Calculations on the reaction Al(HCOO)2* + HCOOH(g) → Al(HCOO)3* + H* (on O) at a top Al atom (originally bonded to 3 O) on adsorbate-free amorphous Al$_2$O$_3$ (1.11 nm² surface cell) with HSE06-D3(BJ)//r2SCAN+rVV10 (remark: not checked against measurements; one patch of a glass that a learned potential made) yield an energy of reaction for ligand uptake of -1.39 eV.